{"compound": "W4CuGa", "space_group": "I422", "method": "LDA", "remark": "without LO-TO splitting", "highest phonon wavenumber at q = 0 (without LO–TO splitting) [cm-1]": 334}
{"compound": "ScTi2InC", "space_group": "P4/mmm", "method": "PBEsol", "remark": "without LO-TO splitting", "highest phonon wavenumber at q = 0 (without LO–TO splitting) [cm-1]": 632}
{"compound": "GeV2S4Se2", "space_group": "P-3m1", "method": "r²SCAN+rVV10", "remark": "without LO-TO splitting", "highest phonon wavenumber at q = 0 (without LO–TO splitting) [cm-1]": 417}
{"compound": "MnPd2Pb", "space_group": "Fm-3m", "system": "+2.4% biaxial strain in the (001) plane", "method": "r²SCAN", "remark": "without LO-TO splitting", "highest phonon wavenumber at q = 0 (without LO–TO splitting) [cm-1]": 160}
{"compound": "In2AgSn2", "space_group": "P3m1", "method": "PBEsol", "remark": "without LO-TO splitting", "highest phonon wavenumber at q = 0 (without LO–TO splitting) [cm-1]": 138}
{"compound": "LaGaOS2", "space_group": "Pca21", "method": "SevenNet-l3i5 (machine-learned potential)", "remark": "without LO-TO splitting", "highest phonon wavenumber at q = 0 (without LO–TO splitting) [cm-1]": 508}
{"compound": "Mg6ZrO8", "space_group": "Fm-3m", "method": "r²SCAN", "remark": "without LO-TO splitting", "highest phonon wavenumber at q = 0 (without LO–TO splitting) [cm-1]": 693}
{"compound": "Mo3Cr", "space_group": "Immm", "system": "-1% biaxial strain in the (001) plane", "method": "r²SCAN", "remark": "without LO-TO splitting", "highest phonon wavenumber at q = 0 (without LO–TO splitting) [cm-1]": 283}